Calculated properties

## ordered Mg0.25Cd0.75As2 [C222]
HSE06 results
remark: doubtful: it includes the strain energy of another functional's geometry
mixing enthalpy with respect to I4122 CdAs2 and I4122 MgAs2: -0.128 meV/atom